optB88-vdW on rev-vdW-DF2 geometries run on bare monoclinic ZrO2(001), ordered monolayer of the amine C18H39N (R-NH2 → RNH2*, R = octadecyl), 3.73 molecules per nm², 1 per cell (remark: not checked against measurements; the surface may rebuild to a lower form) finished: reaction energy per molecule (from the uncoated surface and the gas, negative if favourable) = -3.57 eV
r2SCAN+rVV10 on rev-vdW-DF2 geometries run on bare Ta(110), ordered monolayer of the sulfonic acid C12H26O3S (R-SO3H → RSO3* + ½ H2, R = dodecyl), 4.35 molecules per nm², 1 per cell (remark: not checked against measurements) finished: reaction energy per molecule (from the uncoated surface and the gas, negative if favourable) = -3.61 eV, work function of the uncoated surface = 5.01 eV